Computed values

Task: estimate the result of a mean-field microkinetic model on optB88-vdW//rev-vdW-DF2 (worse than guessing on published processes) for thermal Pt ALD on Pt(111) with [Pt(CH3)2(cod)] as precursor and O2 as co-reactant (doses: 10 Pa for 2 s then 100 Pa for 10 s, with 5 s purges, cod: 1,5-cyclooctadiene) (remark: this model missed its lab check; the precursor already loosens a ligand as it lands; the model has no sink for the precursor's carbon, so any that stays limits growth; self-limited growth).
Answer: net Pt growth per cycle at 300 °C 2.8 atoms/nm² and net Pt growth per cycle at 400 °C 2.7 atoms/nm²